Calculated properties

| Formula | Symmetry | Theory | ΔH_mix relative to In₄Ga₂P₃As₃ (Cm) and In₄B₂P₃As₃ (Cm) [meV atom⁻¹] |
|---|---|---|---|
| monoclinic In₄GaBP₃As₃ | #8 | PBEsol | 5.995 |